Calculated properties

TASK run on interstitial C near the interface of nitrided SiO2 on 4H-SiC(11-20), 0.9 Å into the 4H-SiC from interface 2, bonded to 1 C + 2 Si at charge +2, bonded to 4 Si at charge -2 (remark: one site in one model; the defect moves or rebonds away from this site; its depth differs with its charge; the same calculation in HSE06 missed its lab check) finished: effective correlation energy U (charge +1) = 1.37 eV